Within r²SCAN+rVV10, ThN(111) on top of SiGe(110) is found to have a shortest interatomic distance across the interface of 2.80 Å and an interface dipole of -1.18 eV.
P63/mmc AgCoO2(0001) on R3m MoS2(0001) was studied in r²SCAN+rVV10 with HSE06 band edges, where its valence band offset of AgCoO2 with respect to MoS2 equals -0.32 eV and its conduction band offset of AgCoO2 with respect to MoS2 equals 1.07 eV.
the crystalline HfMoC2–amorphous ZrO2 interface, interfacial oxygen 4.5 nm⁻² was studied in r²SCAN with HSE06 band edges (remark: a learned potential made the glass; doubtful), where its hole Schottky barrier equals 4.149 eV.
Within r²SCAN+rVV10, arsenene monolayer contacted by TaS2 is found to have a rigid work of separation of 0.281 J/m2, a height of the monolayer above the substrate surface of 3.29 Å, a contact work function of 6.110 eV and a change in vacuum level upon adsorption of the 2D material of -0.600 eV.
Cu2HgSiS4(110) on top of hexagonal GaN(10-10) was studied in r²SCAN+rVV10, where its W_sep equals 0.75 J/m2, its shortest interatomic distance across the interface equals 1.98 Å and its interface dipole equals 0.56 eV.
Within a dielectric-dependent hybrid + spin-orbit coupling, the BaTiO3/Sr0.5Pb0.5Zr0.25Sn0.75O3 heterojunction, coherently strained to (001)-oriented BaTiO3 (remark: this method failed a lab check: barrier for electrons) is found to have a conduction band offset of Sr0.5Pb0.5Zr0.25Sn0.75O3 with respect to BaTiO3 of 1.414 eV.
Within hybrid DFT (HSE06), I-42d AgInSe2(110) on I-42d CdGeAs2(110) (remark: not checked against measurements) is found to have a valence band offset of AgInSe2 with respect to CdGeAs2 of -0.51 eV and a conduction band offset of AgInSe2 with respect to CdGeAs2 of -0.08 eV.
Within r²SCAN+rVV10, Ti2O(0001) on top of cubic CdSe(111)A (remark: this method failed a lab check: work of separation) is found to have a W_sep of 2.44 J/m2.
P42/mnm CoGa3(001) on Pnnm In4Te3(010) was studied in r²SCAN+rVV10 with HSE06 band edges (remark: this method failed a lab check: a barrier's change between two metals on one substrate), where its electron Schottky barrier equals 0.24 eV and its hole Schottky barrier equals 0.22 eV.
Within r²SCAN with HSE06 band edges, the Si(001)/NiSi interface, with segregated B (remark: this method failed its lab check) is found to have an electron Schottky barrier of 0.68 eV and a hole Schottky barrier of 0.44 eV.
Within r²SCAN+rVV10, ThN(100) on top of SrGd2O4(001) is found to have a shortest interatomic distance across the interface of 2.39 Å and an interface dipole of 0.73 eV.
Within r²SCAN with HSE06 band edges, the largely disordered Ca3Mo–amorphous HfSiO4 interface, interfacial oxygen 7 nm⁻² (remark: a learned potential made the glass; doubtful) is found to have a hole Schottky barrier of 5.181 eV.
Within r²SCAN+rVV10, P212121 BaGeO3(001) on I41/amd TiO2(101) is found to have a W_sep of 0.80 J/m2, a shortest interatomic distance across the interface of 1.93 Å and an interface dipole of -1.84 eV.
BaTiO3/SrHfO3 on BaTiO3(001) was studied in a dielectric-dependent hybrid + spin-orbit coupling, where its valence band offset of BaTiO3 with respect to SrHfO3 equals 0.782 eV, its theoretical Eg(BaTiO3) equals 3.187 eV and its theoretical Eg(SrHfO3) equals 6.316 eV.
In(101) on top of AlSb(111)B was studied in r²SCAN+rVV10 (remark: this method failed a lab check: work of separation), where its W_sep equals 0.98 J/m2.
Within DFT (r2SCAN), the ZnO(10-10)/Ta2AlC interface is found to have a γ_int of -2.24 J/m2.
NbC(100) on a MgF2(100) substrate was studied in r²SCAN+rVV10 with HSE06 band edges (remark: this method failed a lab check: a barrier's change between two metals on one substrate), where its electron Schottky barrier equals 2.23 eV and its hole Schottky barrier equals 7.41 eV.
Ti2AlN(0001) on top of GdAlO3(110) was studied in r²SCAN+rVV10, where its shortest interatomic distance across the interface equals 1.96 Å and its interface dipole equals 1.66 eV.
Pnna GeAsSe(001) on F-43m CdTe(110) was studied in r²SCAN+rVV10, where its W_sep equals 0.17 J/m2, its shortest interatomic distance across the interface equals 3.54 Å and its interface dipole equals 0.03 eV.
monolayer SnS2 on MoSi2(110) was studied in r²SCAN+rVV10 with HSE06 band edges (remark: the sheet didn't stay whole; this method failed a lab check: a barrier's change between two contacts, against spectra), where its electron Schottky barrier equals 0.221 eV and its hole Schottky barrier equals 2.243 eV.
MnO(100) on top of InGaSb2(001) [zincblende (100)] was studied in r²SCAN+rVV10, where its W_sep equals 0.84 J/m2, its shortest interatomic distance across the interface equals 1.98 Å and its interface dipole equals -1.25 eV.
Within r²SCAN+rVV10, YF3(010) on top of SrS(100) is found to have a W_sep of 0.49 J/m2, a shortest interatomic distance across the interface of 2.50 Å and an interface dipole of 0.12 eV.
Within r²SCAN+rVV10 with HSE06 band edges, the 2D heterostructure MoS2/HfSe2 (remark: this method failed a lab check: barrier for holes) is found to have a valence band offset of HfSe2 with respect to MoS2 of 0.364 eV.
Within r²SCAN+rVV10 with HSE06 band edges, the rhombohedral Al2O3(0001)/GaAs(111)B interface is found to have a valence band offset of Al2O3 with respect to GaAs of -2.91 eV and a conduction band offset of Al2O3 with respect to GaAs of 3.99 eV. When the interface of GaAs with Al2O3 is measured, the valence band offset is 3.67 eV (GaAs's edge is the higher, film, HR-XPS core-level) and the conduction band offset is 2.09 eV (Al2O3's edge is the higher, (100) face, ALD film on S-passivated n-GaAs, XPS and energy loss).